In2PAs (R3m), neutral As_In center (next to 4 As), 32-atom cell, from the pure elements; r2SCAN; formation enthalpy: 2.06 eV
HfSSe (P2/m), free-standing 2D crystal, 1 layer; rev-vdW-DF2; EA: 5.33 eV
Cd2HgS2Se(010) slab (Cm), 6.2 Å film; LDA; EA: 4.55 eV
SnSiO4(010) slab (Cmmm), 9.8 Å film; RPBE; EA: 5.54 eV
Fe3NiAs8 (P2/m); AM05 (remark: doubtful: it includes the strain energy of another functional's geometry); ΔE_f: -0.33 eV per atom
GaAlN2 (P3m1), neutral Va_Al center, 36-atom cell, from the pure elements; SevenNet-l3i5 (machine-learned potential); formation enthalpy: 9.39 eV
Y2GeSiO7 (Cm), F substituting for O (site 5 of 5), 1 in 21; LDA; net spin magnetization integrated over the cell: 1 μ_B; maximum spin magnetic moment on a single atom: 0.521 μ_B
Ti3Nb2N5 (I4/mmm); PBEsol; density of states N(E) averaged over approximately E_F ± 0.2 eV: 0.388 states/eV per atom